DFT results

rhombohedral scandium indium gallium oxide Sc2InGaO6 in #148, R-3 ordered phase, 67% dissimilar pairs
functional: DFT-PBEsol
volume per atom: 12 Å^3/atom

rhombohedral Ba-Pb compound BaPb3 in #166, +0.75% strain applied along the [0001] axis
functional: DFT-PBEsol
volume per atom: 33 Å^3/atom

CrP2Se6 in R3
functional: r2SCAN+rVV10
volume per atom: 24 Å^3/atom

rhombohedral Mg-La-Pd compound MgLaPd2 in #166
functional: r2SCAN-L
volume per atom: 22 Å^3/atom